Simulation summary

crystal & symmetry & functional & mixing energy relative to CsAlS$_2$ and CsAlSe$_2$ in the Ama2 structure [meV atom⁻¹] \\
\hline
Al$_2$Cs$_2$SeS$_3$ & Pm, monoclinic & rev-vdW-DF2 & -4.892 \\